First-principles data

Task: estimate the transition-state theory on optB88-vdW//r²SCAN+rVV10 (no better than guessing on published processes) result for the initial uptake of dichlorobis(cyclopentadienyl)hafnium after the inhibitor aniline (100 Pa; a full layer wherever it stays) on clean tungsten (110) versus OH-terminated amorphous SiO2 (4.1 OH/nm²) (precursor at 10 Pa) (remark: r2SCAN+rVV10 missed its lab check on sticking probabilities; first steps on ideal surfaces, not a film's selectivity; one patch of a glass that a learned potential made; the limits are for a further step that takes 1 s or no time; the reference surface relaxed to a lower form; the slab has a lower form; this approach missed its lab check on selectivity; uptake on SiO2 may be too low; uptake on W(110) may be too high).
Answer: lower limit of log10 of the uptake rate on W(110) over that on SiO2 (150 °C) -0.6 and upper limit of log10 of the uptake rate on W(110) over that on SiO2 (150 °C) 0.5